Ag5Al7 (Pm), Au replacing Ag (site 1 of 4), 1 in 10 by GAM (remark: doubtful: it relaxed to a cell whose proportions differ from the given one's by over 8%) → substitution energy E_sub -0.36 eV
Mo3Se3Te5V (P3m1), Cr replacing Mo (site 2 of 3), 1 in 9 by rVV10 → DOS near E_F (about ±0.4 eV) 0.242 states/eV per atom, spin polarization P close to the Fermi level -1.80 %, net spin magnetic moment per cell 2.628 μB, max. atomic spin moment m_s 1.089 μB
AsPSb2Zr4 (P-3m1), (11-20) facet, 5.7 Å film by SOGGA (remark: doubtful: it includes the strain energy of another functional's geometry) → surface energy γ 1.73 J/m2
Na2LiRhH6 (Fm-3m), neutral Li vacancy, 40-atom cell by rSCAN → net spin magnetic moment per cell 1 μB, max. atomic spin moment m_s 0.050 μB
SnTi5, slab model of the (100) surface, about 8 Å thick by BEEF-vdW → DOS near E_F (about ±0.2 eV) 1.397 states/eV per atom
Ag4BiSb3Sr2 (P-4m2), Ge replacing Sb (4-fold site), 1 in 12 by r2SCAN meta-GGA → DOS near E_F (about ±0.4 eV) 0.239 states/eV per atom
CrMoN4Ta2 (P-6m2), (11-20) facet, 7.1 Å film by vdW-DF2 (remark: doubtful: it includes the strain energy of another functional's geometry) → surface energy γ 1.92 J/m2
FeRh4Si2 (R-3m), (10-11) facet, 6.9 Å film by vdW-DF-C09 → electron work function 4.41 eV
Te3Ti (P-1) by HSE12s → DOS near E_F (about ±0.4 eV) 0.289 states/eV per atom
GdGe2Pd2 (Fmmm) by DFT (PBEsol) → bulk modulus B_0 123 GPa
Br2ORb4 (I4/mmm), (100) facet, 10.8 Å film by DFT (PBEsol) → CBM depth below vacuum 1.58 eV
In3PdZr12 (P4/mmm), Ti replacing Zr (site 3 of 5), 4.17% Ti by DFT (PBEsol) (remark: doubtful: the cells may differ in a second way, such as a distortion that only some of them made, so their differences needn't come from the stated change) → DOS near E_F (about ±0.4 eV) 1.006 states/eV per atom
C6Ge3Si5 (Cm), neutral Si-on-Ge antisite defect (next to 2 C), 42-atom cell, from the pure elements by TPSS (remark: doubtful: it includes the strain energy of another functional's geometry) → E_form -0.65 eV
Cd3ZnS2Te2 (Pmm2) by r2SCAN meta-GGA → calculated max. energy gap near E_F 0.985 eV, calculated occupied-unoccupied gap 0.985 eV
In2SSn (I-42d), Ge replacing Sn, 1 in 8 by HSE06 hybrid DFT (remark: doubtful: it includes the strain energy of another functional's geometry) → substitution energy E_sub -0.06 eV
CdO4Zn (P2_1/c) by HSE06 hybrid DFT → formation energy -0.65 eV atom⁻¹